rev-vdW-DF2 run on Ga2TeSe (space group P-6m2) finished: relative energy E_rel (reference: P63mc ordering) = 0.220 meV per atom